Simulation summary

r²SCAN with HSE06 band edges run on YSc3O6 (space group Ia-3), interstitial Sc, in the growth that favours it most (remark: further charges may be stable) finished: E_form at the VBM (q = +1) = -2.00 eV
r²SCAN with HSE06 band edges run on ferroelectric orthorhombic hafnium(IV) oxide, Na_Hf defect, in the growth that favours it most (remark: further charges may be stable) finished: E_form at the VBM (q = -1) = 6.10 eV, E_form at the VBM (q = -2) = 7.36 eV, E_form at the VBM (q = -3) = 8.85 eV
r²SCAN with HSE06 band edges run on barium calcium tungsten oxide (space group #87), La_Ba defect, in the growth that favours it most (remark: further charges may be stable) finished: E_form at the VBM (q = +1) = -3.02 eV, E_form at the VBM (q = 0) = 0.71 eV
r²SCAN with HSE06 band edges run on CaP4O11 (space group Cmce), Gd on Ca's site, in the growth that favours it most (remark: further charges may be stable) finished: E_form at the VBM (q = +1) = -3.08 eV
r²SCAN with HSE06 band edges run on α-trimagnesium dinitride, O_N defect, site 24d at 0.28 0 0.25, in the growth that favours it most (remark: further charges may be stable) finished: E_form at the VBM (q = +1) = -1.57 eV, E_form at the VBM (q = 0) = 1.15 eV
r²SCAN with HSE06 band edges run on Aurivillius-phase calcium bismuth tantalate (space group #36), W_Ta defect, in the growth that favours it most finished: E_form at the VBM (q = +1) = -2.40 eV, E_form at the VBM (q = 0) = 1.02 eV, E_form at the VBM (q = -1) = 5.02 eV
r²SCAN with HSE06 band edges run on Lu2Ge2O7 (space group P-1), Co on Lu's site, site 2i at 0.23 0.45 0.24, in the growth that favours it most (remark: further charges may be stable) finished: E_form at the VBM (q = +2) = 0.81 eV
r²SCAN with HSE06 band edges run on Al₅As₃S₃ (space group #25), Mn_Al defect, site 2h at 0.5 0.18 0.5, in the growth that favours it most finished: E_form at the VBM (q = +1) = 1.21 eV, E_form at the VBM (q = 0) = 1.24 eV
r²SCAN with HSE06 band edges run on indium trifluoride (space group #167), Hf_In defect, in the growth that favours it most (remark: further charges may be stable) finished: E_form at the VBM (q = +1) = -5.32 eV
r²SCAN with HSE06 band edges run on GaLa₃O₆ (space group #36), Oᵢ defect, in the growth that favours it most finished: E_form at the VBM (q = +2) = 0.21 eV
r²SCAN with HSE06 band edges run on ordered Hf₀.₇₅Ti₀.₂₅O₂ (space group #2), V_Hf defect, site 2i at 0.22 0.29 0.48, in the growth that favours it most finished: E_form at the VBM (q = +1) = 5.36 eV, E_form at the VBM (q = 0) = 6.32 eV, E_form at the VBM (q = -1) = 7.66 eV, E_form at the VBM (q = -4) = 13.05 eV
r²SCAN with HSE06 band edges run on fluorite-type barium difluoride, Na_Ba defect, in the growth that favours it most (remark: further charges may be stable) finished: E_form at the VBM (q = 0) = 0.99 eV
r²SCAN with HSE06 band edges run on NbLaBa₂O₆ (space group #12), Cr_Nb defect, in the growth that favours it most finished: E_form at the VBM (q = +1) = 0.12 eV, E_form at the VBM (q = 0) = 1.63 eV, E_form at the VBM (q = -1) = 3.64 eV, E_form at the VBM (q = -2) = 6.28 eV
r²SCAN+rVV10 with HSE06 band edges run on BaAgAs (space group P63/mmc), interstitial Ba, in the growth that favours it most finished: E_form at the VBM (q = -2) = 6.86 eV
r²SCAN with HSE06 band edges run on Ba3MgSb2O9 (space group P63/mmc), La on Ba's site, site 2b at 0 0 0.25, in the growth that favours it most finished: E_form at the VBM (q = +1) = -2.02 eV, E_form at the VBM (q = -1) = 6.50 eV
r²SCAN+rVV10 with HSE06 band edges run on PtTeSe4 (space group C2/m), interstitial Pt, in the growth that favours it most (remark: further charges may be stable) finished: E_form at the VBM (q = +2) = 1.25 eV, E_form at the VBM (q = +1) = 1.66 eV, E_form at the VBM (q = 0) = 2.08 eV